Relaxed structures from a DFT study of an ordered monolayer of the phosphonic acid C12H11O3P (R-PO(OH)2 → RPO3H* + H*, R = biphenyl-4-yl, H* on a surface anion) on bare rutile TiO2(110)

They can include metastable forms, forms that only their symmetry keeps from distorting, and reference structures, such as a clean host or a free molecule. Many lattices were held, and may come from another functional. Learned potentials proposed many of the starting structures, and made any amorphous part.

A slab (24 C, 26 H, 32 O, 2 P and 12 Ti atoms), relaxed in rev-vdW-DF2 with the first 18 atoms held:
96
Lattice="4.7614 3.4867 0 -3.8299 5.23 0 0 0 42" pbc="T T F"
H -3.136 5.734 1
H -0.756 7.477 1
H -0.01 4.998 1.433
H 2.371 6.741 1.433
O -1.346 6.812 1.391
O 1.035 8.555 1.391
O -1.915 2.615 2.001
O 0.466 4.358 2.001
Ti 0 0 3.27
Ti 2.381 1.743 3.27
O 0.441 1.895 3.27
Ti -0.725 3.487 3.27
O 2.821 3.639 3.27
O -1.89 5.078 3.27
Ti 1.656 5.23 3.27
O 0.491 6.821 3.27
O -1.915 2.615 4.538
O 0.466 4.358 4.538
O -3.79 5.201 5.314
O -1.42 6.941 5.315
O 0.045 2.439 6.518
Ti -1.886 2.588 6.548
O 2.432 4.187 6.505
Ti -0.226 7.825 6.547
Ti 0.497 4.329 6.637
O -1.454 4.485 6.591
Ti -2.611 6.078 6.562
O 0.934 6.235 6.583
O 4.751 3.496 7.885
O -1.434 6.98 7.872
O 0.558 4.263 8.535
O 2.912 5.998 8.529
O -1.843 4.999 9.701
Ti -3.725 5.111 9.834
Ti 1.758 5.141 9.83
O 0.54 6.771 9.81
Ti -1.388 6.91 9.8
O 0.506 1.85 9.909
Ti -0.712 3.351 9.885
O 2.864 3.563 10.002
O 2.836 6.098 11.05
O 0.417 4.447 11.132
H -0.093 5.116 11.663
O -1.349 6.514 11.819
O -3.504 5.146 11.91
P 1.201 0.985 12.641
H 2.461 6.162 12.565
O 0.225 2.174 12.791
H 3.63 3.754 12.756
H 0.431 3.042 13.404
O 2.876 3.621 13.401
O 2.191 6.113 13.551
H -0.177 6.636 14.116
O 0.613 4.13 14.177
P 2.016 4.686 14.17
C -2.151 5.805 14.322
C -0.921 6.252 14.811
H 0.711 8.424 14.891
C -3.088 5.305 15.238
H -0.986 3.119 15.684
C 2.515 4.854 15.883
C -0.646 6.229 16.175
C -1.418 2.385 16.37
H 1.321 3.135 16.423
H 0.33 6.586 16.504
C -2.815 5.303 16.6
C 1.98 3.924 16.788
C -1.594 5.783 17.11
H -3.593 4.943 17.275
C -1.156 2.475 17.74
H -0.526 3.295 18.085
C 2.257 4.013 18.146
H 0.749 6.447 18.406
C -1.337 5.854 18.57
C 3.063 5.048 18.664
H 1.813 3.269 18.807
C -0.082 6.241 19.083
H -3.344 5.276 19.162
C -2.354 5.578 19.503
H -0.311 3.524 20.031
C 3.287 5.175 20.127
C 0.135 6.365 20.455
C -0.738 2.754 20.676
H 2.175 3.383 20.662
H 1.118 6.673 20.818
C -2.14 5.704 20.875
C 2.752 4.232 21.027
C -0.896 6.104 21.359
H -2.961 5.494 21.565
C -0.549 2.871 22.052
H 0.024 3.715 22.439
C 2.941 4.347 22.402
H -0.727 6.213 22.434
C -1.09 1.928 22.927
H 2.513 3.59 23.065
H -0.942 2.023 24.006

A slab (24 C, 26 H, 32 O, 2 P and 12 Ti atoms), relaxed in rev-vdW-DF2 with the first 18 atoms held:
96
Lattice="4.7614 3.4867 0 -3.8299 5.23 0 0 0 42" pbc="T T F"
H -3.136 5.734 1
H -0.756 7.477 1
H -0.01 4.998 1.433
H 2.371 6.741 1.433
O -1.346 6.812 1.391
O 1.035 8.555 1.391
O -1.915 2.615 2.001
O 0.466 4.358 2.001
Ti 0 0 3.27
Ti 2.381 1.743 3.27
O 0.441 1.895 3.27
Ti -0.725 3.487 3.27
O 2.821 3.639 3.27
O -1.89 5.078 3.27
Ti 1.656 5.23 3.27
O 0.491 6.821 3.27
O -1.915 2.615 4.538
O 0.466 4.358 4.538
O -3.792 5.204 5.313
O -1.42 6.943 5.316
O 0.04 2.437 6.521
Ti -1.888 2.592 6.538
O 2.438 4.194 6.509
Ti -0.227 7.823 6.548
Ti 0.499 4.326 6.64
O -1.448 4.491 6.588
Ti -2.619 6.071 6.567
O 0.929 6.232 6.58
O 2.382 1.774 7.875
O -3.819 5.218 7.885
O 0.558 4.262 8.538
O 2.898 6.02 8.526
O -1.811 5.036 9.718
Ti 1.757 5.154 9.82
O 0.506 6.755 9.824
Ti -1.431 6.912 9.79
O 0.473 1.84 9.903
Ti -0.729 3.362 9.886
Ti 1.012 8.575 9.862
O 2.878 3.581 9.997
O 2.812 6.124 11.04
O 0.447 4.409 11.148
O -3.421 5.045 11.844
H -0.014 5.035 11.754
O -1.472 6.7 11.911
H 2.379 6.121 12.589
P 1.077 0.945 12.65
H 2.643 2.984 12.743
O 0.025 2.066 12.795
H 0.223 2.94 13.374
O 2.887 3.66 13.444
O 2.013 6.055 13.537
O 0.448 4.077 14.089
P 1.855 4.617 14.143
H -0.288 6.588 14.166
C -2.278 5.772 14.341
C -1.05 6.211 14.846
H 0.58 8.399 14.886
C -3.221 5.269 15.249
H -1.172 3.048 15.671
C 2.33 4.782 15.861
C -0.788 6.182 16.214
C -1.608 2.314 16.355
H 1.125 3.067 16.391
C -2.962 5.262 16.614
H 0.186 6.536 16.552
C 1.783 3.856 16.761
C -1.746 5.738 17.139
H 1.013 8.387 17.279
C -1.356 2.404 17.726
H -0.727 3.223 18.077
C 2.046 3.948 18.121
H 0.575 6.407 18.467
C 2.853 4.978 18.646
C -1.51 5.809 18.602
H 1.592 3.208 18.78
C -0.263 6.197 19.133
H -3.526 5.231 19.167
C -2.54 5.531 19.521
H -0.536 3.457 20.028
C 3.068 5.103 20.111
C -0.063 6.314 20.508
H 1.961 3.305 20.634
C -0.965 2.684 20.668
C -2.344 5.653 20.896
H 0.915 6.622 20.884
C 2.53 4.156 21.005
C -1.105 6.048 21.398
H -3.173 5.44 21.575
C -0.789 2.8 22.046
H -0.222 3.646 22.439
C 2.706 4.27 22.382
H -0.95 6.152 22.475
C -1.335 1.854 22.915
H 2.275 3.511 23.04
H -1.197 1.949 23.995

A slab (24 C, 26 H, 32 O, 2 P and 12 Ti atoms), relaxed in rev-vdW-DF2 with the first 18 atoms held:
96
Lattice="4.7614 3.4867 0 -3.8299 5.23 0 0 0 42" pbc="T T F"
H -3.136 5.734 1
H -0.756 7.477 1
H -0.01 4.998 1.433
H 2.371 6.741 1.433
O -1.346 6.812 1.391
O 1.035 8.555 1.391
O -1.915 2.615 2.001
O 0.466 4.358 2.001
Ti 0 0 3.27
Ti 2.381 1.743 3.27
O 0.441 1.895 3.27
Ti -0.725 3.487 3.27
O 2.821 3.639 3.27
O -1.89 5.078 3.27
Ti 1.656 5.23 3.27
O 0.491 6.821 3.27
O -1.915 2.615 4.538
O 0.466 4.358 4.538
O -3.794 5.216 5.314
O -1.421 6.949 5.311
O 0.048 2.449 6.537
Ti -1.894 2.588 6.547
O 2.423 4.188 6.514
Ti 0.487 4.345 6.635
O -1.463 4.488 6.582
Ti -2.607 6.093 6.558
O 0.936 6.245 6.562
Ti -0.234 7.831 6.55
O -0.006 0.012 7.886
O -1.416 6.974 7.869
O 0.515 4.339 8.535
O 2.882 5.999 8.525
O -1.86 5.029 9.748
Ti -0.749 3.433 9.767
Ti -3.776 5.247 9.808
Ti -1.346 6.927 9.83
O 0.501 1.882 9.861
Ti 1.722 5.209 9.936
O 0.556 6.806 9.865
O 2.874 3.594 9.967
O -1.89 2.63 11.062
O 0.467 4.322 11.117
H 0.543 3.615 11.843
O -1.386 6.691 11.802
O -3.563 5.352 11.981
H 2.51 6.279 12.573
P 1.203 1.178 12.661
H 3.775 3.807 12.768
O 0.338 2.445 12.88
O 2.978 3.79 13.442
O 2.262 6.264 13.576
H 0.576 3.374 13.735
H -0.127 6.766 14.053
P 2.193 4.858 14.241
C -2.105 5.967 14.326
O 0.778 4.271 14.373
C -0.857 6.408 14.776
H 0.787 8.564 14.951
C -3.009 5.463 15.271
H -0.841 3.357 15.722
C 2.702 5.066 15.946
C -0.547 6.398 16.134
C -1.247 2.617 16.415
H 0.44 6.75 16.435
H 1.549 3.328 16.524
C -2.702 5.475 16.625
C 2.196 4.135 16.869
C -1.473 5.97 17.099
H -3.459 5.112 17.323
C -0.97 2.725 17.779
H -0.352 3.562 18.107
C 2.483 4.247 18.222
H 0.902 6.644 18.338
C -1.184 6.067 18.551
C 3.274 5.303 18.72
H 2.057 3.503 18.896
C 0.082 6.46 19.033
H -3.178 5.501 19.192
C -2.182 5.81 19.509
H -0.079 3.794 20.039
C -1.25 1.967 20.179
C 0.322 6.619 20.399
C -0.502 3.037 20.702
H 1.311 6.933 20.737
H 2.392 3.68 20.755
C -1.945 5.968 20.874
C 2.98 4.529 21.1
C -0.694 6.382 21.327
H -2.752 5.769 21.584
C -0.297 3.176 22.074
H 0.285 4.024 22.44
H -0.507 6.52 22.395
C 3.187 4.664 22.471
C -0.83 2.249 22.97
H 2.763 3.922 23.152
H -0.668 2.36 24.045

A slab (24 C, 28 H, 45 O, 2 P and 18 Ti atoms), relaxed in rev-vdW-DF2 with the first 27 atoms held:
117
Lattice="-8.5913 1.7433 0 1.4492 -6.9734 0 0 0 42" pbc="T T F"
H -6.449 -4.726 1
H -4.068 -2.983 1
H -1.687 -1.239 1
H -3.322 -5.462 1.433
H -0.941 -3.719 1.433
O -4.658 -3.648 1.391
O -2.277 -1.905 1.391
H -7.152 -0.232 1.433
O -8.488 1.582 1.391
O -0.466 -4.358 2.001
O -6.676 -0.872 2.001
O -4.296 0.872 2.001
O -5.202 -5.382 3.27
Ti -1.656 -5.23 3.27
O -2.821 -3.639 3.27
Ti -4.761 -3.487 3.27
Ti 0.725 -3.487 3.27
O -6.701 -3.335 3.27
O -0.441 -1.895 3.27
Ti -2.381 -1.743 3.27
O -4.321 -1.591 3.27
Ti -5.486 0 3.27
Ti 0 0 3.27
O -1.94 0.152 3.27
O -0.466 -4.358 4.538
O -6.676 -0.872 4.538
O -4.296 0.872 4.538
O -4.735 -3.511 5.311
O -2.351 -1.77 5.31
O -8.559 1.721 5.309
O -0.884 -6.276 6.522
O -7.097 -2.785 6.533
Ti -3.538 -2.643 6.525
O -4.713 -1.038 6.519
Ti -1.157 -0.876 6.542
Ti -5.935 -4.368 6.56
Ti -0.442 -4.372 6.631
O -2.393 -4.224 6.575
O -0.004 -2.479 6.577
Ti -6.649 -0.883 6.597
Ti -4.271 0.839 6.585
O -6.207 1.014 6.579
O -4.762 -3.467 7.873
O -2.38 -1.744 7.875
O -8.576 1.725 7.859
O -0.436 -4.426 8.54
O -6.597 -0.921 8.526
O -4.214 0.809 8.547
O -5.134 -5.412 9.771
Ti -1.644 -5.328 9.805
O -2.803 -3.694 9.848
Ti -4.733 -3.534 9.788
O -6.722 -3.403 9.849
O -0.405 -1.961 9.776
Ti -2.347 -1.808 9.778
Ti -7.715 -1.748 9.821
Ti -8.542 1.637 9.812
O -1.88 0.108 9.949
O -4.262 -1.644 9.956
Ti -5.435 -0.028 10.026
O -2.781 -6.103 11.121
O -6.655 -0.907 11.073
O -0.444 -4.306 11.224
H -0.965 -3.575 11.642
O -2.144 -1.986 11.846
O -8.324 1.59 11.819
O -5.01 -3.638 11.864
H -3.336 0.598 12.386
H 0.665 -4.736 12.467
P -6.18 -4.309 12.652
H -4.504 -2.499 12.687
O -7.21 -3.223 13.148
P -2.693 -1.321 13.104
O -2.693 0.244 13.111
O -4.18 -1.76 13.332
H -6.473 0.063 13.284
H -1.981 -3.936 14.006
C -5.447 -4.958 14.143
C -6.35 0.724 14.149
C -1.73 -1.832 14.51
C -1.545 -3.211 14.702
H -5.17 -0.703 15.211
C -5.269 -4.125 15.259
H -5.694 -3.118 15.257
H -1.317 0.148 15.268
C -5.624 0.288 15.254
C -1.19 -0.926 15.43
C -0.827 -3.67 15.798
H -0.725 -4.747 15.948
C -3.965 -5.858 16.372
C -4.542 -4.574 16.356
C -0.473 -1.395 16.528
C -0.278 -2.772 16.734
H -7.42 -3.33 16.934
H -4.42 -3.911 17.216
H -4.938 -1.45 17.184
H -0.028 -0.675 17.218
C -4.581 0.661 17.51
C -4.409 -0.708 17.785
C 0.47 -3.271 17.909
C -7.434 -2.754 17.863
H -2.541 -4.318 18.122
C -2.466 -5.387 18.336
C -3.602 -1.133 18.839
H -6.217 -4.191 18.915
C -6.749 -3.237 18.977
H -3.492 -2.202 19.04
C 0.496 -2.544 19.113
H -0.055 -1.603 19.187
C -1.66 -5.81 19.392
C -2.948 -0.201 19.648
H -1.136 -5.07 20.002
C -6.73 -2.502 20.164
C -7.406 -1.281 20.226
H -2.315 -0.535 20.474
H -6.187 -2.876 21.035
H -7.4 -0.699 21.151

A slab (24 C, 28 H, 45 O, 2 P and 18 Ti atoms), relaxed in rev-vdW-DF2 with the first 27 atoms held:
117
Lattice="7.142 5.2301 0 -3.8299 5.23 0 0 0 42" pbc="T T F"
H -3.136 5.734 1
H -0.756 7.477 1
H 1.625 9.221 1
H -0.01 4.998 1.433
H 2.371 6.741 1.433
O -1.346 6.812 1.391
H 4.751 8.485 1.433
O 1.035 8.555 1.391
O 3.415 10.299 1.391
O -1.915 2.615 2.001
O 0.466 4.358 2.001
O 2.846 6.102 2.001
Ti 0 0 3.27
Ti 2.381 1.743 3.27
O 0.441 1.895 3.27
Ti -0.725 3.487 3.27
Ti 4.761 3.487 3.27
O 2.821 3.639 3.27
O -1.89 5.078 3.27
Ti 1.656 5.23 3.27
O 5.202 5.382 3.27
O 0.491 6.821 3.27
Ti 4.037 6.973 3.27
O 2.871 8.565 3.27
O -1.915 2.615 4.538
O 0.466 4.358 4.538
O 2.846 6.102 4.538
O -3.809 5.214 5.315
O -1.426 6.959 5.305
O 0.959 8.708 5.312
O 0.04 2.451 6.532
O 2.42 4.193 6.54
O 4.807 5.942 6.54
Ti -2.621 6.088 6.526
Ti -0.219 7.846 6.528
Ti -1.891 2.61 6.609
Ti 0.485 4.342 6.587
O -1.458 4.501 6.557
Ti 2.869 6.096 6.59
O 0.919 6.24 6.562
O 3.306 7.991 6.559
Ti 2.149 9.584 6.588
O -3.815 5.234 7.89
O -1.445 6.971 7.857
O 0.952 8.707 7.867
O -1.88 2.605 8.546
O 0.467 4.309 8.535
O 2.887 6.083 8.519
Ti 1.647 5.169 9.745
Ti -1.427 6.967 9.747
O 2.855 3.638 9.795
Ti -3.787 5.203 9.847
O 0.512 6.794 9.804
Ti 4.117 6.998 9.813
Ti 0.958 8.713 9.828
O 0.469 1.877 9.924
O -1.864 5.077 9.874
O 5.215 5.356 9.889
O 2.884 8.545 9.851
Ti -0.689 3.482 10.047
O 0.519 4.4 11.101
O 2.874 6.074 11.102
O 5.204 7.83 11.111
O 2.534 1.886 11.852
H 2.416 6.495 11.86
O 0.859 8.507 11.881
O 3.324 10.38 11.866
H 0.597 5.381 12.295
H 5.091 6.994 12.437
P -0.011 7.494 12.631
H 1.255 2.023 12.717
O 0.793 6.165 12.947
P -0.387 0.66 13.127
O 5.246 6.317 13.195
O 0.417 1.997 13.305
H 3.286 8.276 13.347
H 2.987 4.883 13.514
C 3.31 2.871 14.228
C 2.836 4.185 14.339
C 3.349 8.689 14.356
C 3.204 10.069 14.538
H -0.356 6.178 15.216
H 3.676 6.79 15.274
C -0.702 7.212 15.297
C 2.137 4.578 15.476
H 1.719 5.585 15.506
C 3.571 7.86 15.45
C 0.009 0.15 15.826
H -0.064 1.232 15.968
C 2.463 2.398 16.446
C 1.912 3.689 16.543
H 4.653 5.83 16.778
C 3.656 8.38 16.756
C 3.55 9.775 16.916
H -1.475 6.921 17.27
H 1.416 6.212 17.505
C 1.087 4.078 17.71
C 4.309 6.169 17.757
H -3.48 4.986 17.91
C 3.808 7.473 17.918
C 0.91 5.427 18.069
H 0.52 2.047 18.22
C 0.432 3.103 18.486
H 4.739 4.266 18.66
C 4.372 5.282 18.83
C 0.117 5.782 19.159
C 3.396 7.86 19.208
H 0.004 6.839 19.421
H 2.992 8.862 19.372
C -0.364 3.456 19.574
C -0.526 4.801 19.917
H -0.877 2.677 20.142
C 3.949 5.678 20.1
C 3.465 6.976 20.283
H -1.153 5.082 20.767
H 3.981 4.978 20.938
H 3.122 7.298 21.269

A slab (24 C, 28 H, 45 O, 2 P and 18 Ti atoms), relaxed in rev-vdW-DF2 with the first 27 atoms held:
117
Lattice="-8.5913 1.7433 0 1.4492 -6.9734 0 0 0 42" pbc="T T F"
H -6.449 -4.726 1
H -4.068 -2.983 1
H -1.687 -1.239 1
H -3.322 -5.462 1.433
H -0.941 -3.719 1.433
O -4.658 -3.648 1.391
O -2.277 -1.905 1.391
H -7.152 -0.232 1.433
O -8.488 1.582 1.391
O -0.466 -4.358 2.001
O -6.676 -0.872 2.001
O -4.296 0.872 2.001
O -5.202 -5.382 3.27
Ti -1.656 -5.23 3.27
O -2.821 -3.639 3.27
Ti -4.761 -3.487 3.27
Ti 0.725 -3.487 3.27
O -6.701 -3.335 3.27
O -0.441 -1.895 3.27
Ti -2.381 -1.743 3.27
O -4.321 -1.591 3.27
Ti -5.486 0 3.27
Ti 0 0 3.27
O -1.94 0.152 3.27
O -0.466 -4.358 4.538
O -6.676 -0.872 4.538
O -4.296 0.872 4.538
O -4.729 -3.507 5.313
O -2.352 -1.768 5.317
O -8.564 1.717 5.306
O -0.878 -6.269 6.532
Ti -5.918 -4.37 6.511
O -7.103 -2.794 6.528
O -4.71 -1.039 6.519
Ti -1.172 -0.905 6.535
Ti -0.447 -4.382 6.573
O -2.389 -4.222 6.571
Ti -3.547 -2.621 6.582
O -0.006 -2.478 6.575
Ti -6.646 -0.893 6.627
Ti -4.269 0.856 6.619
O -6.213 1.01 6.581
O -4.754 -3.476 7.876
O -2.383 -1.741 7.891
O -8.571 1.729 7.853
O -0.447 -4.393 8.536
O -6.601 -0.952 8.528
O -4.223 0.811 8.543
O -5.131 -5.422 9.742
Ti -8.541 1.648 9.73
Ti -4.72 -3.544 9.802
O -0.415 -1.951 9.799
Ti -7.831 -1.842 9.787
O -2.799 -3.668 9.888
O -6.684 -3.394 9.875
Ti -2.34 -1.772 9.852
O -4.307 -1.643 9.949
Ti -5.354 0.01 9.875
O -1.867 0.115 9.915
Ti -1.578 -5.233 9.992
O -0.371 -4.395 11.103
O -6.719 -0.811 11.132
O -4.265 0.862 11.113
H -7.266 -0.121 11.591
O -8.213 1.464 11.83
O -4.975 -3.674 11.892
O -2.267 -1.778 11.859
H 0.669 -4.824 12.34
H -2.031 -6.247 12.544
P -6.15 -4.369 12.65
H -4.565 -2.452 12.737
O -7.243 -3.311 13.06
P -2.817 -1.206 13.151
H -0.885 -3.314 13.348
O -2.858 0.36 13.261
O -4.304 -1.674 13.357
H -6.363 0.06 13.471
C -5.478 -4.938 14.207
C -0.988 -2.867 14.341
C -6.341 0.765 14.306
C -1.822 -1.755 14.518
H 0.373 -4.24 15.238
H -5.844 -3.066 15.236
C -5.395 -4.06 15.3
C -0.287 -3.391 15.422
H -5.206 -0.595 15.501
C -5.682 0.387 15.472
C -1.945 -1.175 15.789
H -2.598 -0.31 15.941
C -4.725 -4.443 16.458
C -4.123 -5.711 16.565
C -0.409 -2.834 16.709
H 0.619 -5.364 16.944
C -1.25 -1.714 16.868
H -4.683 -3.748 17.299
H -5.233 -1.248 17.588
C 0.794 -4.742 17.825
C -4.821 0.871 17.779
C 0.314 -3.419 17.864
H -1.399 -1.268 17.854
C -4.71 -0.478 18.162
H -2.756 -4.083 18.268
C -2.726 -5.133 18.57
H -6.752 -4.579 18.846
C -7.122 -3.553 18.912
C 0.535 -2.68 19.042
H 0.207 -1.64 19.1
C -3.976 -0.844 19.289
H -3.913 -1.899 19.572
C -1.999 -5.499 19.701
C -6.923 -2.808 20.076
C -7.396 -1.495 20.134
C -3.343 0.13 20.065
H -1.484 -4.731 20.283
H -6.394 -3.243 20.927
H -2.765 -0.157 20.947
H -7.225 -0.89 21.028

A slab (12 C, 15 H, 29 O, 1 P and 12 Ti atoms), relaxed in rev-vdW-DF2 with the first 18 atoms held:
69
Lattice="-6.2106 3.4867 0 -4.7614 -3.4867 0 0 0 42" pbc="T T F"
H -10.278 0.504 1
H -7.898 2.247 1
H -7.152 -0.232 1.433
H -4.771 1.511 1.433
O -8.488 1.582 1.391
O -6.107 3.325 1.391
O -6.676 -0.872 2.001
O -4.296 0.872 2.001
Ti -2.381 -1.743 3.27
O -4.321 -1.591 3.27
O -9.032 -0.152 3.27
Ti -5.486 0 3.27
Ti 0 0 3.27
O -1.94 0.152 3.27
O -6.651 1.591 3.27
Ti -3.105 1.743 3.27
O -6.676 -0.872 4.538
O -4.296 0.872 4.538
O -8.558 1.716 5.31
O -6.175 3.462 5.31
O -4.72 -1.049 6.524
Ti -6.65 -0.894 6.541
O -2.327 0.705 6.525
Ti -7.368 2.601 6.534
O -8.591 -0.739 6.585
Ti -9.743 0.851 6.56
O -6.214 1.001 6.584
Ti -4.27 0.838 6.661
O -2.373 -1.728 7.862
O -10.958 -0.005 7.872
O -6.618 -0.936 8.544
O -4.231 0.781 8.552
O -8.967 -0.199 9.724
Ti -7.798 -1.768 9.812
O -6.606 1.553 9.831
Ti -8.535 1.748 9.798
Ti -6.122 3.404 9.802
O -4.293 -1.635 9.892
Ti -5.5 -0.136 9.938
O -1.88 0.115 9.932
O -6.703 -0.888 11.098
O -4.312 0.89 11.173
H -4.802 1.515 11.759
O -8.621 1.591 11.782
O -10.542 -0.159 11.86
H -7.679 -0.609 12.648
P -9.459 0.627 12.627
O -8.435 -0.415 13.282
H -2.897 -0.154 13.435
C -4.044 -1.923 13.919
C -3.697 -0.57 14.051
H -0.633 -0.01 14.571
C -5.111 -2.444 14.669
C -4.418 0.252 14.911
H -4.175 1.315 14.957
C -5.831 -1.611 15.523
C -5.506 -0.247 15.646
H -8.209 -0.048 15.769
H -6.658 -2.026 16.105
C -7.708 0.655 16.438
C -6.304 0.676 16.484
H -3.339 -1.928 17.096
C -8.46 1.57 17.176
C -5.673 1.631 17.302
H -4.581 1.656 17.358
C -1.611 -0.978 17.99
C -6.425 2.533 18.054
H -2.2 -0.263 18.57
H -5.917 3.259 18.692

A slab (12 C, 15 H, 29 O, 1 P and 12 Ti atoms), relaxed in rev-vdW-DF2 with the first 18 atoms held:
69
Lattice="4.7614 3.4867 0 -3.8299 5.23 0 0 0 42" pbc="T T F"
H -3.136 5.734 1
H -0.756 7.477 1
H -0.01 4.998 1.433
H 2.371 6.741 1.433
O -1.346 6.812 1.391
O 1.035 8.555 1.391
O -1.915 2.615 2.001
O 0.466 4.358 2.001
Ti 0 0 3.27
Ti 2.381 1.743 3.27
O 0.441 1.895 3.27
Ti -0.725 3.487 3.27
O 2.821 3.639 3.27
O -1.89 5.078 3.27
Ti 1.656 5.23 3.27
O 0.491 6.821 3.27
O -1.915 2.615 4.538
O 0.466 4.358 4.538
O -3.807 5.209 5.314
O -1.414 6.957 5.312
O 0.041 2.446 6.524
O 2.427 4.193 6.549
Ti 0.491 4.33 6.535
Ti -2.602 6.097 6.544
O -1.444 4.504 6.569
O 0.914 6.23 6.589
Ti -0.229 7.834 6.552
Ti -1.895 2.607 6.679
O 2.362 1.764 7.88
O -3.787 5.213 7.863
O 0.492 4.26 8.54
O -1.86 2.591 8.558
O 0.502 6.751 9.735
Ti 1.636 5.128 9.79
Ti -1.424 6.922 9.833
Ti 0.985 8.637 9.773
O 2.907 3.656 9.855
O -1.834 5.054 9.885
O 0.441 1.823 9.954
Ti -0.611 3.451 9.964
O 0.523 4.341 11.06
O 2.796 6.11 11.249
H 2.247 6.825 11.671
O 2.546 1.914 11.809
O 1.031 8.275 11.821
P 3.588 2.693 12.627
H 2.935 4.784 12.561
O 3.003 4.037 13.227
H -1.096 5.287 13.295
C -0.319 5.563 14.012
C 0.217 6.859 13.982
H -0.278 3.627 14.921
C 0.159 4.628 14.922
H -3.101 4.722 14.876
C 1.229 7.204 14.89
H 1.159 2.236 15.477
C 1.2 4.943 15.812
C 1.712 6.256 15.787
C 1.645 2.544 16.407
H -2.229 3.045 16.454
C 1.761 3.913 16.716
H -1.743 5.745 16.976
C -1.649 6.8 17.245
C 2.442 4.265 17.896
H 2.534 5.315 18.18
C -0.965 7.166 18.406
C 2.994 3.289 18.726
H -0.531 6.4 19.053
H 3.525 3.59 19.632

A slab (12 C, 15 H, 29 O, 1 P and 12 Ti atoms), relaxed in rev-vdW-DF2 with the first 18 atoms held:
69
Lattice="-6.2106 3.4867 0 -4.7614 -3.4867 0 0 0 42" pbc="T T F"
H -10.278 0.504 1
H -7.898 2.247 1
H -7.152 -0.232 1.433
H -4.771 1.511 1.433
O -8.488 1.582 1.391
O -6.107 3.325 1.391
O -6.676 -0.872 2.001
O -4.296 0.872 2.001
Ti -2.381 -1.743 3.27
O -4.321 -1.591 3.27
O -9.032 -0.152 3.27
Ti -5.486 0 3.27
Ti 0 0 3.27
O -1.94 0.152 3.27
O -6.651 1.591 3.27
Ti -3.105 1.743 3.27
O -6.676 -0.872 4.538
O -4.296 0.872 4.538
O -10.958 0.007 5.313
O -8.572 1.738 5.312
O -8.61 -0.727 6.549
Ti -4.283 0.87 6.528
O -6.218 1.023 6.547
Ti -7.377 2.622 6.537
O -4.722 -1.026 6.564
O -2.347 0.714 6.568
Ti -9.752 0.875 6.563
Ti -6.661 -0.868 6.677
O -8.577 1.749 7.872
O -6.178 3.458 7.875
O -4.311 0.884 8.539
O -6.69 -0.844 8.558
Ti -4.755 -3.452 9.804
Ti -2.363 -1.693 9.815
O -4.353 -1.579 9.777
Ti -3.186 1.736 9.825
O -8.988 -0.128 9.868
Ti -5.435 0.061 9.922
O -1.904 0.187 9.862
O -6.667 1.592 9.925
O -4.274 0.869 11.058
O -6.668 -0.928 11.264
H -6.161 -1.637 11.725
O -4.623 -3.282 11.846
O -2.58 -1.694 11.8
H -7.964 -0.507 12.615
P -9.665 0.84 12.626
O -8.705 -0.269 13.244
H -3.093 0.058 13.458
C -4.208 -1.724 13.956
C -3.878 -0.367 14.086
H -0.77 0.171 14.625
C -5.262 -2.259 14.717
C -4.602 0.447 14.951
H -4.377 1.514 14.988
C -5.987 -1.433 15.575
C -5.679 -0.065 15.692
H -8.383 0.117 15.791
H -6.805 -1.858 16.163
C -7.892 0.819 16.468
C -6.489 0.849 16.529
H -3.535 -1.782 17.121
C -2.446 -1.764 17.208
C -5.871 1.803 17.356
H -4.779 1.836 17.42
C -1.82 -0.827 18.033
C -6.635 2.694 18.108
H -2.418 -0.121 18.615
H -6.137 3.422 18.754
